{"formula": "silicon (Si)", "sg": "Fd3̄m, #227", "case": "Ta on Si's site at the 30° Shockley partial, Burgers vector 1/6⟨112⟩, line along ⟨110⟩, glide plane (111), core structure: glide set, with its core atoms paired along the line, one defect per 15.4 Å of line", "xc": "r²SCAN", "remark": "this method missed its lab check", "defect–dislocation binding energy at midgap EF, q = +1 at the core and q = 0 in the bulk, positive for attraction [eV]": 1.22, "Eb to the dislocation (q = +1, Eb > 0 attractive) [eV]": 1.45, "Eb to the dislocation (q = 0, Eb > 0 attractive) [eV]": 1.21}
{"formula": "gallium arsenide (GaAs)", "sg": "F4̄3m, #216", "case": "interstitial Cu at the As core of the perfect 60° dislocation, Burgers vector 1/2⟨110⟩, line along ⟨110⟩, glide plane (111), core structure: glide set, with a 5/7 ring and a single period, one defect per 16.0 Å of line", "xc": "HSE06 on r2SCAN geometries", "remark": "the same calculation in r2SCAN missed its lab check in Si; includes the potential of a charged line, which depends on the cell", "defect–dislocation interaction energy, attraction counted as positive, Fermi energy 0.17 eV above the valence band edge [eV]": 1.20, "defect–dislocation interaction energy, attraction counted as positive, Fermi energy 1.08 eV above the valence band edge [eV]": 1.20}
{"formula": "silicon carbide (SiC)", "sg": "P6₃mc, #186", "case": "interstitial Li at the threading edge (a-type) dislocation, 4H polytype, Burgers vector 1/3⟨11-20⟩, line along [0001], glide plane (1-100), lowest core structure found, one defect per 10.1 Å of line", "xc": "r²SCAN", "remark": "this method missed its lab check in Si; the clean core has a lower form, which was corrected for; may not be converged with the cell's size; a better reconstructed core would probably bind less", "defect–dislocation binding energy at midgap EF, q = -1 at the core and q = +1 in the bulk, positive for attraction [eV]": 3.01, "Eb to the dislocation (q = +1, Eb > 0 attractive) [eV]": 2.32}
{"formula": "boron arsenide (BAs)", "sg": "F4̄3m, #216", "case": "Fe on B's site at the As core of the 90° Shockley partial, Burgers vector 1/6⟨112⟩, line along ⟨110⟩, glide plane (111), core structure: glide set, with the double-period reconstruction, one defect per 13.5 Å of line", "xc": "dielectric-dependent r2SCAN hybrid on r2SCAN geometries", "remark": "the same calculation in r2SCAN missed its lab check in Si; the core shifts or is rebuilt, so it depends on the defects' spacing; includes the potential of a charged line, which depends on the cell", "Eb to the dislocation, attraction positive, EF − E_VBM = 46% of Eg, q = -2 at the core and -1 in the bulk [eV]": 2.97}
{"formula": "gallium antimonide (GaSb)", "sg": "F4̄3m, #216", "case": "Zn on Ga's site at the Sb core of the 90° Shockley partial, Burgers vector 1/6⟨112⟩, line along ⟨110⟩, glide plane (111), core structure: glide set, with the double-period reconstruction, one defect per 17.3 Å of line", "xc": "HSE06 on r2SCAN geometries", "remark": "the same calculation in r2SCAN missed its lab check in Si; includes the potential of a charged line, which depends on the cell; an electronic state is unsure", "defect–dislocation interaction energy, attraction counted as positive, Fermi energy 0.1 eV above the valence band edge [eV]": 0.45, "defect–dislocation interaction energy, attraction counted as positive, Fermi energy 0.58 eV above the valence band edge [eV]": 0.45}
{"formula": "aluminum arsenide (AlAs)", "sg": "F4̄3m, #216", "case": "C on As's site at the Al core of the 30° Shockley partial, Burgers vector 1/6⟨112⟩, line along ⟨110⟩, glide plane (111), core structure: glide set, with its core atoms paired along the line, one defect per 16.1 Å of line", "xc": "r²SCAN", "remark": "this method missed its lab check in Si; includes the potential of a charged line, which depends on the cell", "defect–dislocation binding energy at midgap EF, q = +1 at the core and q = -1 in the bulk, positive for attraction [eV]": 0.56, "Eb to the dislocation (q = -1, Eb > 0 attractive) [eV]": 0.15}
{"formula": "gallium phosphide (GaP)", "sg": "F4̄3m, #216", "case": "Ni on Ga's site at the P core of the Lomer edge dislocation, Burgers vector 1/2⟨110⟩, line along ⟨110⟩, glide plane (001), core structure: 5/7 ring, one defect per 15.4 Å of line", "xc": "r²SCAN", "remark": "this method missed its lab check in Si; may be much too strong, as the cell's other dislocations add to the shear; the crystal between the cell's cores is strongly sheared", "Eb to the dislocation (q = 0, Eb > 0 attractive) [eV]": 0.65}
{"formula": "indium phosphide (InP)", "sg": "F4̄3m, #216", "case": "Mn on In's site at the In core of the perfect 60° dislocation, Burgers vector 1/2⟨110⟩, line along ⟨110⟩, glide plane (111), core structure: glide set, with a 5/7 ring and a single period, one defect per 16.7 Å of line", "xc": "dielectric-dependent r2SCAN hybrid on r2SCAN geometries", "remark": "the same calculation in r2SCAN missed its lab check in Si; includes the potential of a charged line, which depends on the cell", "Eb to the dislocation (q = -1, Eb > 0 attractive) [eV]": 0.31}